Calculated properties

Within r2SCAN, Pt₄NiAg (P4/mmm) is found to have a density of states within about 0.2 eV of the Fermi energy of 0.744 states/eV per atom, a spin polarization near the Fermi level of -16.35 % and a maximum spin magnetic moment on a single atom of 1.020 Bohr magnetons.

Within r2SCAN, the (100) facet of VO₂ (I4/m) (film thickness 15.0 Å) is found to have a density of states within about 0.2 eV of the Fermi energy of 0.402 states/eV per atom, a spin polarization near the Fermi level of 100 % and a maximum spin magnetic moment on a single atom of 1.104 Bohr magnetons.

TiAu₂Cu (P4/mmm) was studied in LDA, where its density of states within about 0.2 eV of the Fermi energy equals 0.813 states/eV per atom, its Fermi-surface average of vF equals 3.878 10⁵ m/s and its maximum spin magnetic moment on a single atom equals 0.002 Bohr magnetons.

The (101) facet of Zr₄PtGa (P4/mcc) (film thickness 6.3 Å) was studied in PBEsol, where its density of states within about 0.2 eV of the Fermi energy equals 1.265 states/eV per atom.

Within LDA, the (110) facet of Bi₂Pd (Fm3̄m) (film thickness 11.9 Å) is found to have a density of states within about 0.2 eV of the Fermi energy of 0.394 states/eV per atom.

AgCuAl (P2₁/m) was studied in r2SCAN, where its density of states within about 0.2 eV of the Fermi energy equals 0.262 states/eV per atom.

Within r2SCAN, YbCuSb (P6₃mc) (remark: doubtful) is found to have a density of states within about 0.2 eV of the Fermi energy of 0.048 states/eV per atom.

Within LDA, a slab cut parallel to the (010) plane of BaIr₂Sn₂ (approximately 12 Å thick, indexed in the unit cell of the ordered structure) is found to have a density of states within about 0.2 eV of the Fermi energy of 0.541 states/eV per atom.

Within r2SCAN+SOC, the (101) facet of Ta₅Rh₄Pd (P4/mmm) (film thickness 8.4 Å) is found to have a density of states within about 0.2 eV of the Fermi energy of 0.793 states/eV per atom.

Within r2SCAN+SOC, the (100) facet of Au₃Sn₂Bi (P2₁/m) (film thickness 14.4 Å) (remark: doubtful) is found to have a density of states within about 0.2 eV of the Fermi energy of 0.395 states/eV per atom.

TaMn₂Ge (Fm3̄m) was studied in HSE06, where its density of states within about 0.2 eV of the Fermi energy equals 0.259 states/eV per atom, its spin polarization near the Fermi level equals -30.84 % and its maximum spin magnetic moment on a single atom equals 3.594 Bohr magnetons.

The (112̄0) facet of Hf₂AlC MAX phase (P6₃/mmc) (film thickness 6.5 Å) was studied in PBEsol, where its density of states within about 0.2 eV of the Fermi energy equals 0.645 states/eV per atom.

Within r2SCAN+SOC, Zr₅Rh₄Cu (P4/mmm) is found to have a density of states within about 0.2 eV of the Fermi energy of 0.837 states/eV per atom.

The (112̄0) facet of PdAu₂ (R3̄m) (film thickness 7.1 Å) was studied in LDA (remark: doubtful), where its density of states within about 0.2 eV of the Fermi energy equals 0.568 states/eV per atom.

The (110) facet of RhIr₂Te₆ (C2/m) (film thickness 7.9 Å) was studied in r2SCAN, where its density of states within about 0.2 eV of the Fermi energy equals 0.621 states/eV per atom.

The (010) facet of Sr₂Pt₂In (C2/c) (film thickness 5.9 Å) was studied in PBEsol, where its density of states within about 0.2 eV of the Fermi energy equals 0.540 states/eV per atom.